First-principles data

crystal  case  theory  remark  result
isolated slab with 5 metal-atom layers built from bulk antipolar Pbca Hf0.5Zr0.5O2 in the (211) orientation  indexed on a 10.0 × 5.2 × 5.1 Å cell, Hf and Zr in alternate planes, in-plane lattice relaxed, with areas as cut, bare  one-shot HSE06 on r²SCAN+rVV10 orbitals and geometries  not checked against measurements; the k-mesh can miss a band edge  χ (from bulk CBM, face with higher E_vac) 2.58 eV; electron affinity from the bulk CBM at the surface with the lower vacuum level 2.52 eV
WS2  primary S recoil, 2H polytype, bonded to 3 W, 150-atom cell at 0 K, at r2SCAN+rVV10's lattice, kicked along [0.7 0.3 -1 0.48], 31° from pointing at a bonded neighbour, on a line that passes 0.8 Å from the S atom 4.4 Å ahead, one trajectory after a recoil of 56.3 eV  r²SCAN molecular dynamics  -  displacement of the primary knock-on atom from its lattice site at 442.96 fs 6.42 angstrom; displacement of the primary knock-on atom from its lattice site at 663.37 fs 6.65 angstrom; displacement of the primary knock-on atom from its lattice site at 996.73 fs 6.50 angstrom
C penetration into MnP-type RhSi through its Si-terminated (011) surface  axes b < a < c, 1.3 C atoms/nm², from its most stable site on the surface to that up to 2.15 Å deep  rev-vdW-DF2 + harmonic transition-state theory  not checked against measurements; a lower route may have been missed  log10 k (k in s⁻¹) at 200 °C -3.2; log10 k (k in s⁻¹) at 300 °C -0.4; log10 k (k in s⁻¹) at 400 °C 1.6
a single Mg adatom on W(211)  -  transition-state theory on PBEsol  the same calculation in r2SCAN+rVV10 missed its lab check on barriers  hopping rate per path in the second easiest direction at 25 °C 7.8e-07 s⁻¹; hopping rate per path in the second easiest direction at 100 °C 0.0050 s⁻¹; hopping rate per path in the second easiest direction at 250 °C 110 s⁻¹; hopping rate per path in the second easiest direction at 400 °C 28000 s⁻¹
amorphous Ga-Zn mixed oxide with a molar Ga-to-Zn ratio of 1:5  Zn atom (with a share of the trapped electrons; neighbours O at 1.99, 2.00 and 2.12 Å; nearest metal Ga at 2.43 Å; 2.71 Å from the defect) at interstitial H (charge -1; as a hydroxyl; nearest metals Zn at 2.4 Å, Zn at 2.6 Å, Zn at 2.7 Å, Zn at 2.7 Å and Zn at 2.7 Å)  HSE06 on r²SCAN geometries  such values missed their lab check; a learned potential made the glass; metals trap two of the electrons, and in HSE06 such forms are almost never as stable as charge +1; includes a lasting rearrangement of the glass  C_Q (e²qQ/h) of ⁶⁷Zn -22.6 MHz; ηQ 0.78
cleavage of the W–O bond by aqueous HF2⁻ in the WO2(OH)-OWO2OH cluster model of WO3  4 further explicit waters, etchant at 1 mol/L, a path on which the metal first binds the new group  r²SCAN-D4/SMD//B3LYP-D4  this method missed its lab check; includes the metal's uptake of water; the metal may hold too few waters; forms with a further bridge, which can be much lower, were left out  free-energy change from the separated reactants to the third intermediate at 25 °C (scissile bond intact, incoming non-water group coordinated to the metal) -94.7 kJ mol⁻¹; G_rel of the 4th TS (W–O bond-breaking step, 25 °C, separated reactants as reference) -66.8 kJ mol⁻¹; product-complex free energy at 25 °C, referenced to the free reactants -81.3 kJ mol⁻¹
amorphous In-Zn mixed oxide with a molar In-to-Zn ratio of 2:1  In atom (bonded to 5 O; to 6 O without the defect; 3.41 Å from the defect) at an O vacancy holding one H (charge +1; as H on metal; the missing O was bonded to 3 In; nearest metals In at 2.1 Å, In at 2.2 Å, In at 2.5 Å, Zn at 3.1 Å and Zn at 3.1 Å)  LAK on r²SCAN geometries  such values missed their lab check, which had only other elements; a learned potential made the glass  ¹¹⁵In nuclear quadrupole coupling constant (C_Q) 238 MHz
clean (001) surface of monoclinic ZrO2  ordered monolayer of the phosphonic acid C6H7O3P (R-PO(OH)2 → RPO3H* + H*, R = phenyl, H* on a surface anion), 3.73 molecules per nm², 1 per cell  optB88-vdW on rev-vdW-DF2 geometries  this kind of calculation missed its lab check; such changes were mostly too negative; the surface may rebuild to a lower form; includes a rearrangement of the surface  work function shift ΔΦ on coating (vacuum-level step, excluding band bending) -1.47 eV
cubic ZnS  chlorine substituting for sulfur (Cl_{S})  r2SCAN meta-GGA  -  Q_Bader(Cl), q = +1 -0.66 e; Q_Bader(Cl), q = -1 -0.68 e
a shorted capacitor of polar (Pca21) Hf0.5Zr0.5O2 (001) between Cr(110) electrodes  8 cation planes thick, ordered alloy, bcc Cr strained to fit the film, abrupt single-domain model, polarization counted from cubic fluorite, polarized from bottom to top, with one O moved from the film's outermost layer into the electrode at the bottom interface, one per 79 Å², neutral cell  LDA on r²SCAN+rVV10 geometries  the same calculation in r2SCAN+rVV10 missed its lab check; the electrode is strained by up to 5.4%  energy to transfer that O atom into the electrode 2.63 eV
gas-phase abstraction Ir(EtCp)(CO)2 + H → Ir(cyclo[C(CHCH3)CHCHCHCH])(CO)2 + H2  -  ωB97M-V//ωB97X-D3(BJ)  -  Eckart transmission coefficient for the highest-energy transition state at 100 °C 3.7; Eckart transmission coefficient for the highest-energy transition state at 200 °C 2.2; Eckart transmission coefficient for the highest-energy transition state at 300 °C 1.7; Eckart transmission coefficient for the highest-energy transition state at 400 °C 1.5
Ge-I  substitutional silver (Ag_{Ge}), at the measured lattice, charge -2, spin 1/2, about Cs symmetry, nucleus: Ge with 4 Ge at 2.45 to 2.46 Å, 6.09 Å from the atom with the most spin, mean of 2 alike  DD-PBE0 on HSE06 geometries  probably depends on the cell's size; sensitive to the k-mesh; the isotropic part lacks core polarization  isotropic ⁷³Ge hyperfine constant -11.3 MHz; anisotropic ⁷³Ge hyperfine coupling constant b (A∥ = a + 2b) -1.79 MHz